{"compound": "Co1 Fe2 Pd1", "space_group": "P4/mmm", "system": "-1.5% biaxial strain in the (001) plane, other dimensions held", "method": "DFT (PBE)", "magnetic moment per atom [μ_B/atom]": 1.88}
{"compound": "F2 Na2 Ni2 O3", "space_group": "C2", "method": "r2SCAN meta-GGA", "magnetic moment per atom [μ_B/atom]": 0.00}
{"compound": "La2 Mn1 Sb4", "space_group": "P4̄m2", "method": "DFT-LDA", "magnetic moment per atom [μ_B/atom]": 0.00}
{"compound": "TiAlSb2", "space_group": "P-4m2", "method": "TPSS", "magnetic moment per atom [μ_B/atom]": 0.25}
{"compound": "MgMn2Te3", "space_group": "P-3m1", "method": "DFT (PBE)", "magnetic moment per atom [μ_B/atom]": 0.00}
{"compound": "Ca4 Mn1 O8 Ru1", "space_group": "P4/mmm", "method": "PBE+U", "magnetic moment per atom [μ_B/atom]": 0.32}
{"compound": "ThCr2Si2-type PrCo₂Si₂", "method": "DFT (PBE)", "magnetic moment per atom [μ_B/atom]": 0.39}
{"compound": "Ca1 Mn4 O12 Zn3", "space_group": "Im3̄", "method": "r2SCAN meta-GGA", "magnetic moment per atom [μ_B/atom]": 0.60}